With CAM-B3LYP, we obtain for Hg3Cd3Se2Te4 in Cm (uniaxially strained by +1.2% along [010]) a calculated band gap of 2.96 eV. Calculations on ZnMgHg4Se4Te2 in C222 with PET-MAD-S 1.6 (machine-learned potential) yield a transverse speed of sound in a polycrystal of 1.521 km/s and an elastic Debye temperature of 164.4 K.